r2SCAN+rVV10 gives InBr (space group I41/amd, No. 141) a formation enthalpy of -0.74 eV/atom. Experiment gives InBr (Cmcm) a formation enthalpy of -41.9 kcal/mol (298 K).
DFT-r2SCAN gives PdCaBN (space group P4/nmm, No. 129) a crystal density of 5.28 g/cm³, a decomposition energy ΔE_d (compound minus competing phases) of 11 meV per atom, a cohesive energy of the solid of 5.33 eV/atom and an electronic DOS g(E_F) of 0.09 per eV per atom.
the Bethe-Salpeter equation (on r2SCAN's bands) gives InCsSiF6 (space group F-43m, No. 216) an E_b^BSE (lowest singlet exciton) of 1.650 eV, a splitting between the lowest singlet and the lowest bright exciton of 0.000 meV, an offset above S_1 of the lowest singlet exciton that is not optically dark of 0.000 meV, a total oscillator strength per unit volume of the lowest-energy bright exciton of 16.38 per nm³, a polarization-maximized oscillator strength of the lowest bright excitonic transition of 16.4 per nm³ and a singlet–triplet exchange splitting of the lowest exciton of 2022.5 meV.
DFT-r2SCAN gives InPdSb (space group I4/mmm, No. 139) a total magnetic moment per atom of 0.00 Bohr magnetons per atom.
DFT-r2SCAN gives Al2PtSrSi (space group I4mm, No. 107) a formation enthalpy of -0.84 eV/atom.
DFT-r2SCAN predicts that NaHTe (space group P21/m) has a total magnetic moment per atom of 0.00 Bohr magnetons per atom.
r2SCAN+rVV10 predicts that SnCuIrMg (space group F-43m, No. 216) (wavelength: 740, thickness: 10) has a C* value in CIELAB colour space of 13, a solar absorptance of a flat surface of 36 %, a luminous transmittance in daylight (10 nm film) of 40 %, a width of the photon-energy interval showing hyperbolic behaviour of 0.00 eV and a reflectivity difference ΔR between polarisations at λ = 740 nm of 0 points.
rev-vdW-DF2 predicts that WTaS4 (space group Pm, No. 6) has a formation enthalpy of -1.00 eV/atom.
r2SCAN+rVV10 gives PbO (space group P213, No. 198) a crystal density of 9.76 g/cm³ and a cohesive energy of the solid of 4.19 eV/atom. As measured, PbO (phase not stated) has a cohesive energy of 662 kJ/mol (heats of formation). As measured, PbO (α, P4/nmm) has a density of 9.13 g/cm³.
r2SCAN+rVV10 gives Th2YSe4 (space group C2/m, No. 12) a solar absorptance of a flat surface of 60 %, a localized surface plasmon resonance quality factor −ε_1/ε_2 at 633 nm of 0.00, a R(633 nm) of 14 %, a luminous transmittance in daylight (200 nm film) of 4 %, a reflectivity difference ΔR between polarisations at λ = 633 nm of 11 points and an E_p,mid/E_p,max of the three principal plasma energies of 0.87.
DFT-r2SCAN predicts that Mg5CaSbAs3 (space group P3m1, No. 156) has a CBM effective mass of 0.38 mₑ.
r2SCAN+D4 predicts that CdClF (space group Pnma) has a crystal density of 4.99 g/cm³ and a decomposition energy ΔE_d (compound minus competing phases) of 49 meV per atom.